Calculated properties

gaseous YCl2(OSiMe3), name: dichloro(trimethylsiloxo)yttrium / binary-encounter-Bethe (BEB) theory on G0W0 levels//ωB97X-D3(BJ) (remark: not checked against measurements) / total electron-impact ionization cross section at 100 eV: 24.7 Å² / total electron-impact ionization cross section at 200 eV: 19.3 Å² / total electron-impact ionization cross section at 500 eV: 11.2 Å² / total electron-impact ionization cross section at 1000 eV: 6.72 Å²
gaseous BMe2(OEt), name: ethoxydimethylborane / binary-encounter-Bethe (BEB) theory on G0W0 levels//ωB97X-D3(BJ) (remark: not checked against measurements) / total electron-impact ionization cross section at 100 eV: 15.4 Å² / total electron-impact ionization cross section at 200 eV: 12.3 Å² / total electron-impact ionization cross section at 500 eV: 7.23 Å² / total electron-impact ionization cross section at 1000 eV: 4.39 Å²
gaseous NbCl5(C2H4), name: pentachloro(ethylene)niobium / binary-encounter-Bethe (BEB) theory on G0W0 levels//ωB97X-D3(BJ) (remark: not checked against measurements) / total electron-impact ionization cross section at 100 eV: 26.2 Å² / total electron-impact ionization cross section at 200 eV: 20.3 Å² / total electron-impact ionization cross section at 500 eV: 11.6 Å² / total electron-impact ionization cross section at 1000 eV: 6.99 Å²
gaseous Ti(SiCl3)Cl3, name: trichloro(trichlorosilyl)titanium / binary-encounter-Bethe (BEB) theory on G0W0 levels//ωB97X-D3(BJ) (remark: not checked against measurements) / total electron-impact ionization cross section at 100 eV: 25.1 Å² / total electron-impact ionization cross section at 200 eV: 19.4 Å² / total electron-impact ionization cross section at 500 eV: 11.1 Å² / total electron-impact ionization cross section at 1000 eV: 6.68 Å²
gaseous MnF2, name: manganese difluoride / binary-encounter-Bethe (BEB) theory on G0W0 levels//ωB97X-D3(BJ) (remark: not checked against measurements) / total electron-impact ionization cross section at 100 eV: 6.03 Å² / total electron-impact ionization cross section at 200 eV: 5.62 Å² / total electron-impact ionization cross section at 500 eV: 3.81 Å² / total electron-impact ionization cross section at 1000 eV: 2.46 Å²